Calculated properties

PBEsol on r2SCAN+rVV10 geometries run on free-standing cubic (P-43m) HfO2(111) slab with 5 cation layers, at -1.5% biaxial strain, bare, held to its symmetry (remark: not checked against measurements; keeps its phase only while its symmetry is held) finished: surface energy (mean of both faces, relative to the equally strained crystal) = 1.04 J m⁻², energy with respect to strain-free monoclinic bulk (P21/c) = 448.1 meV per cation, vacuum level difference between the polar faces (positive minus negative) = -0.07 eV
HSE06 on r2SCAN+rVV10 geometries run on unsupported (112) nanosheet comprising 8 cationic layers of t-Hf0.5Zr0.5O2 (P42/nmc), indexing cell: 3.6 × 3.6 × 5.2 Å, cation order: alternating Hf/Zr planes, biaxial strain: +1.5%, adsorbates: none (remark: not checked against measurements; it may have no barrier to the lower form; only metastable) finished: surface energy (mean of both faces, relative to the equally strained crystal) = 1.58 J m⁻², energy with respect to strain-free monoclinic bulk (P21/c) = 602.6 meV per cation, magnitude of the vacuum-level offset between the two faces = 0.00 eV
HSE06 on r2SCAN+rVV10 geometries run on substrate-free ZrO2 film with a thickness of 6 cation layers, cut parallel to the (010) plane of the polar Pca21 crystal, c as the polar axis, biaxial strain of -1.5%, no adsorbates (remark: not checked against measurements) finished: surface energy (mean of both faces, relative to the equally strained crystal) = 1.81 J m⁻², energy with respect to strain-free monoclinic bulk (P21/c) = 570.4 meV per cation, ΔE_bulk of the parent crystal at the same strain vs. the strain-free m-phase (P21/c) = 79.7 meV per cation, magnitude of the vacuum-level offset between the two faces = 0.00 eV